DFT results

[DFT (PBE)] RhCo2 in P-6m2, No. 187: lattice parameter a = 2.614 angstrom, unit-cell parameter c = 24.82 angstrom, ρ = 9.987 g cm⁻³, ⟨dNN⟩ = 2.518 angstrom, smallest first-neighbour distance of rhodium = 2.601 angstrom, longest Rh bond length in the first coordination shell = 2.622 angstrom
[DFT (PBEsol)] Pb2SnS2Se in Imm2, +1.5% biaxial strain in the (001) plane: lattice parameter a = 4.235 angstrom, lattice parameter b = 6.014 angstrom, unit-cell parameter c = 12.40 angstrom, ρ = 7.108 g cm⁻³, ⟨dNN⟩ = 2.923 angstrom, smallest first-neighbour distance of sulfur = 2.881 angstrom
[DFT (r2SCAN)] ordered Mg0.5Zn0.5O in P4mm, No. 99: lattice parameter a = 2.999 angstrom, unit-cell parameter c = 12.71 angstrom, ρ = 5.302 g cm⁻³, ⟨dNN⟩ = 2.107 angstrom, shortest interatomic distance involving Zn = 2.120 angstrom
[rVV10] CrNbS4 in P-6m2, No. 187, biaxially strained by -2.4% in the (0001) plane (remark: doubtful): lattice parameter a = 3.163 angstrom, unit-cell parameter c = 12.25 angstrom, ρ = 4.271 g cm⁻³, ⟨dNN⟩ = 2.398 angstrom, smallest first-neighbour distance of sulfur = 2.335 angstrom, longest S bond length in the first coordination shell = 2.461 angstrom
[DFT (r2SCAN)] PdPtGeSi in Pm, No. 6, uniaxial strain ε = -1.2% along [001]: lattice parameter a = 6.135 angstrom, lattice parameter b = 3.622 angstrom, unit-cell parameter c = 11.22 angstrom, ρ = 10.72 g cm⁻³, ⟨dNN⟩ = 2.442 angstrom, smallest first-neighbour distance of germanium = 2.469 angstrom
[DFT (PBEsol)] ordered Sn0.5Si0.5O2 in Cmmm, No. 65, biaxially strained by -3% in the (001) plane: lattice parameter a = 6.087 angstrom, lattice parameter b = 6.244 angstrom, unit-cell parameter c = 3.023 angstrom, ρ = 6.093 g cm⁻³, ⟨dNN⟩ = 1.816 angstrom, smallest first-neighbour distance of silicon = 1.710 angstrom
[DFT (PBE)] ScCrSi3 in Cmmm, No. 65: lattice parameter a = 3.751 angstrom, lattice parameter b = 22.56 angstrom, unit-cell parameter c = 3.798 angstrom
[DFT (PBE)] AgCuNiSn in Pmm2, No. 25, uniaxial strain ε = -1.5% along [001]: lattice parameter a = 4.496 angstrom, lattice parameter b = 5.491 angstrom, unit-cell parameter c = 5.036 angstrom, ρ = 9.318 g cm⁻³, ⟨dNN⟩ = 2.686 angstrom, smallest first-neighbour distance of copper = 2.703 angstrom